First-principles data

Cu2In2O5 (P2/c) was studied in r²SCAN+U, where its electrons per atom (filled shells, O 2p) equals 5.0 and its band centre from the valence band top (filled shells, O 2p) equals -2.99 eV.